{"formula": "monoclinic Ge₂NiPt₃Si₂", "sg": "Pm, monoclinic", "case": "-1.2% biaxial strain in the (001) plane", "xc": "PET-OMat-S (machine-learned potential)", "strain-induced change in total energy [meV per atom]": 3.205, "average in-plane normal stress (+ tensile, − compressive) [GPa]": -2.790}
{"formula": "tetragonal CaLi₂O₄Si", "sg": "I4̄2m, tetragonal", "xc": "PBEsol", "electron band mass [m₀]": 0.49}
{"formula": "cubic AlLaO₃", "case": "-0.8% uniaxial strain along [111]", "xc": "r²SCAN", "strain-induced change in total energy [meV per atom]": 0.964, "σ (uniaxial, tension positive) [GPa]": -3.279}
{"formula": "monoclinic CCrNTi", "sg": "Cm, monoclinic", "case": "+3% biaxial strain in the (001) plane", "xc": "MACE-MPA-0 (machine-learned potential)", "strain-induced change in total energy [meV per atom]": 18.83, "average in-plane normal stress (+ tensile, − compressive) [GPa]": 11.43}
{"formula": "tetragonal WMoO₆ (tungsten molybdenum oxide)", "sg": "P4/n, tetragonal", "case": "-2.25% uniaxial strain along [100], other dimensions held", "xc": "HSE06@PBE", "theoretical minimum direct energy gap [eV]": 2.453}
{"formula": "fcc Ir", "xc": "r2SCAN+rVV10", "density of states N(E) averaged over approximately EF ± 0.2 eV [states/eV per atom]": 0.873, "average electron speed at the Fermi level [10⁵ m/s]": 8.212}
{"formula": "tetragonal SrRuO₃ (strontium ruthenium oxide)", "sg": "P4/mmm, tetragonal", "xc": "PBE", "density of states N(E) averaged over approximately EF ± 0.4 eV [states/eV per atom]": 0.605, "largest atomic spin magnetic moment [μ_B]": 1.128, "experiment": "SrRuO3 (perovskite, Pnma): ordered moment = 1.4 μB (for Ru, neutron diffraction)"}
{"formula": "InGa2As2Sb", "sg": "P3m1", "case": "+2.4% uniaxial strain along [1-100]", "xc": "r²SCAN", "strain-induced change in total energy [meV per atom]": 3.425, "σ (uniaxial, tension positive) [GPa]": 1.848}
{"formula": "orthorhombic Mn-W-Co-Ni compound MnWCoNi", "sg": "Fmmm, orthorhombic", "case": "-1.5% biaxial strain in the (001) plane", "xc": "vdW-DF-cx", "theoretical band gap Eg [eV]": 0.0}
{"formula": "tetragonal Ba₂PbHfO₆ (barium lead hafnium oxide)", "sg": "P4/mmm, tetragonal", "xc": "SevenNet-0 (machine-learned potential)", "remark": "without LO-TO splitting", "ω_max(Γ) [cm^-1]": 684}
{"formula": "monoclinic HfPtS₂Se₂", "sg": "Pm, monoclinic", "case": "-3% uniaxial strain along [010], other dimensions held", "xc": "HSE06@PBE", "theoretical band gap Eg [eV]": 0.8}
{"formula": "orthorhombic Hf₂TiO₆ (hafnium titanium oxide)", "sg": "Immm, orthorhombic", "case": "on the lattice of Hf2ZrO6", "xc": "r²SCAN", "lowest zone-center optical phonon frequency (negative if imaginary) [cm^-1]": -212.0}
{"formula": "orthorhombic Ta₂NbMoSe₈ (tantalum niobium molybdenum selenide)", "sg": "Imm2, orthorhombic", "case": "+3.6% biaxial strain in the (010) plane, other dimensions held", "xc": "PBE+D3(BJ)", "nearest-neighbor distance averaged over all atoms [Å]": 2.598, "shortest Mo–neighbor distance in the first coordination shell [Å]": 2.569, "d_max from Mo to its first coordination shell [Å]": 2.578}
{"formula": "Hf4ZrS10", "sg": "C2/m", "xc": "PBEsol", "volume per atom [Å3/atom]": 18}
{"formula": "monoclinic C₂Ge₄Si₅Sn", "sg": "Pm, monoclinic", "xc": "optB88-vdW", "theoretical band gap Eg [eV]": 0.0}
{"formula": "2H-SnS2", "sg": "P-3m1", "xc": "HSE06@PBE", "theoretical band gap Eg [eV]": 2.1, "experiment": "band gap = 2.28 eV (single crystal, 300 K, indirect, XPS and IPES)"}